Simulation summary

NbWMo [I4mm, tetragonal] by r²SCAN -> volume 16.4 Å³/atom
Ca₂PoF₂ [I4/mmm, tetragonal] by r²SCAN -> volume 20.3 Å³/atom
ZrRh₆Zn₅ [Cmmm, orthorhombic] by r²SCAN -> volume 13.9 Å³/atom
BaSr₂Al₂Sb₄ [C2/m, monoclinic] by r2SCAN+rVV10 -> volume 32.7 Å³/atom
RhIr3Ga4 [P4/mmm] by r²SCAN -> volume 13.8 Å³/atom
CaRh6Ge4 [P-6m2] by r²SCAN -> volume 15.4 Å³/atom
Ni3RuSi4 [Pm] by r²SCAN -> volume 12.3 Å³/atom
La₂GeS [R3̄m, rhombohedral] by r2SCAN+rVV10 -> volume 28.2 Å³/atom
Hf2TiInN [P4/mmm] by r²SCAN -> volume 16.7 Å³/atom
Na₂PbO₂ [Pbcn, orthorhombic] by r²SCAN -> volume 17.2 Å³/atom
Rb₂NaLaCl₆ [P2₁/c, monoclinic] by r2SCAN+rVV10 -> volume 30.7 Å³/atom
NbZn₃Al₃ [R3̄m, rhombohedral] by r²SCAN -> volume 16.9 Å³/atom